{"formula": "one In solute atom at a substitutional site 4.0 Å under the FM Co(0001) surface", "xc": "rev-vdW-DF2", "h_In above the clean-surface top atomic plane [angstrom]": -3.90, "In off-centering distance [angstrom]": 0.07, "d_min(In–Co) [angstrom]": 2.55, "QTAIM charge of In [e]": 0.33, "change in the slab's magnetic moment [μB]": -3.0, "maximum atomic displacement d_max in the host [angstrom]": 0.17}
{"formula": "In substituting for one Nb atom in the first layer of the Nb(110) surface", "xc": "rev-vdW-DF2", "h_In above the clean-surface top atomic plane [angstrom]": 0.35, "In off-centering distance [angstrom]": 0.35, "d_min(In–Nb) [angstrom]": 3.01, "QTAIM charge of In [e]": -0.48, "maximum atomic displacement d_max in the host [angstrom]": 0.15}
{"formula": "single In_Rh defect on a site 4.5 Å under the stepped (211) surface of Rh", "xc": "rev-vdW-DF2", "h_In above the clean-surface top atomic plane [angstrom]": -4.52, "In off-centering distance [angstrom]": 0.03, "d_min(In–Rh) [angstrom]": 2.73, "QTAIM charge of In [e]": 0.72, "maximum atomic displacement d_max in the host [angstrom]": 0.09}
{"formula": "In-doped stepped Ru(10-15) (one substitutional dopant in the top plane)", "xc": "rev-vdW-DF2", "h_In above the clean-surface top atomic plane [angstrom]": 0.43, "In off-centering distance [angstrom]": 0.44, "d_min(In–Ru) [angstrom]": 2.81, "QTAIM charge of In [e]": 0.32, "maximum atomic displacement d_max in the host [angstrom]": 0.09}
{"formula": "In_Ti in Al3Ti(110) (Al-terminated, site depth 4.0 Å)", "xc": "rev-vdW-DF2", "h_In above the clean-surface top atomic plane [angstrom]": -3.58, "In off-centering distance [angstrom]": 0.44, "d_min(In–Al) [angstrom]": 2.81, "QTAIM charge of In [e]": -0.64, "maximum atomic displacement d_max in the host [angstrom]": 0.53}
{"formula": "In_Nb in NbSi2(10-12) (Si-terminated, site depth 3.3 Å)", "xc": "rev-vdW-DF2", "h_In above the clean-surface top atomic plane [angstrom]": -3.01, "In off-centering distance [angstrom]": 0.29, "d_min(In–Si) [angstrom]": 2.75, "d_min(In–Nb) [angstrom]": 3.14, "QTAIM charge of In [e]": 0.36, "maximum atomic displacement d_max in the host [angstrom]": 0.80}
{"formula": "In in place of one Si atom 4.6 Å below the Si-terminated NiSi2(111) surface", "xc": "rev-vdW-DF2", "h_In above the clean-surface top atomic plane [angstrom]": -4.56, "In off-centering distance [angstrom]": 0.06, "d_min(In–Ni) [angstrom]": 2.49, "d_min(In–Si) [angstrom]": 2.76, "QTAIM charge of In [e]": 0.48, "maximum atomic displacement d_max in the host [angstrom]": 0.21}
{"formula": "In in place of one Ta atom 1.2 Å below the Si-terminated TaSi2(10-12) surface", "case": "In relaxes off the site", "xc": "rev-vdW-DF2", "h_In above the clean-surface top atomic plane [angstrom]": -0.14, "In off-centering distance [angstrom]": 1.16, "d_min(In–Si) [angstrom]": 2.83, "d_min(In–Ta) [angstrom]": 3.22, "QTAIM charge of In [e]": 0.36, "maximum atomic displacement d_max in the host [angstrom]": 0.85}
{"formula": "Al/Co-terminated CoAl(110) with one Al atom 2.1 Å below the surface replaced by In", "xc": "rev-vdW-DF2", "remark": "run without spin, though it may be magnetic", "h_In above the clean-surface top atomic plane [angstrom]": -2.06, "In off-centering distance [angstrom]": 0.06, "d_min(In–Co) [angstrom]": 2.49, "d_min(In–Al) [angstrom]": 2.87, "QTAIM charge of In [e]": 0.18, "maximum atomic displacement d_max in the host [angstrom]": 0.16}
{"formula": "In in place of one Ir atom 2.2 Å below the Ir(111) surface", "xc": "rev-vdW-DF2", "h_In above the clean-surface top atomic plane [angstrom]": -2.12, "In off-centering distance [angstrom]": 0.06, "d_min(In–Ir) [angstrom]": 2.76, "QTAIM charge of In [e]": 0.94, "maximum atomic displacement d_max in the host [angstrom]": 0.12}